Cu3Au-type Pt3Sn, (311) slab, film thickness 6.0 Å / r2SCAN / surface energy 1.61 J/m2